{"formula": "α-GaN", "case": "beryllium-beryllium pair (Be_{Ga}–Be_{Ga}), charge -1, spin 1/2, about Cs symmetry, nucleus: Ga with 4 N at 1.93 to 1.96 Å, 1.94 Å from the atom with the most spin, mean of 2 alike", "xc": "DFT-HSE06", "remark": "the isotropic part lacks core polarization", "isotropic ⁶⁹Ga hyperfine coupling a [MHz]": -108, "axial ⁶⁹Ga hyperfine coupling b (A∥ = a + 2b) [MHz]": 1.49}
{"formula": "beta-Ga2O3", "sg": "C2/m", "case": "Si on Ga's site next to Zn on Ga's site, charge +1, spin 1/2, on the Ga site with 4 O at a mean 1.84 Å and the Ga site with 4 O at a mean 1.84 Å, about C1 symmetry, nucleus: Ga with 4 O at 1.81 to 1.91 Å, 1.91 Å from the atom with the most spin", "xc": "r²SCAN on HSE06 geometries", "remark": "the isotropic part lacks core polarization; in a test radical the isotropic part was over 25% off the all-electron value", "isotropic ⁶⁹Ga hyperfine coupling a [MHz]": -67.4, "axial ⁶⁹Ga hyperfine coupling b (A∥ = a + 2b) [MHz]": -1.21}